First-principles data

## a 4-atom Mo cluster on TiN(111), with a full layer of O in the places of the next N, and H on one O in three, lowest form found, unreacted with the surface
r2SCAN+rVV10 results
remark: this method missed its lab check; rests on an intact structure that is metastable against reacting with the surface; an idealized termination
E_b/n relative to isolated adatoms (positive = attractive): 1.61 eV
energy required to detach a single atom from the cluster onto the bare surface as an isolated adatom: 2.75 eV
energy per metal atom referenced to the bulk phase of the metal: 3.12 eV
mean adsorption energy per atom relative to free atoms (positive = exothermic): 2.87 eV
fragmentation energy, N → 2 + 2 atoms, both fragments adsorbed: 2.21 eV

## a 3-atom Rh cluster on hydroxylated α-Al2O3(0001), with 15.3 bridging OH per nm², lowest form found, unreacted with the surface
GGA-PBEsol results
remark: the same calculation in r2SCAN+rVV10 missed its lab check; a cluster changed between flat and heaped in this method; the flat form isn't level
E_b/n relative to isolated adatoms (positive = attractive): 1.67 eV
energy required to detach a single atom from the cluster onto the bare surface as an isolated adatom: 2.93 eV
energy per metal atom referenced to the bulk phase of the metal: 3.46 eV
mean adsorption energy per atom relative to free atoms (positive = exothermic): 3.21 eV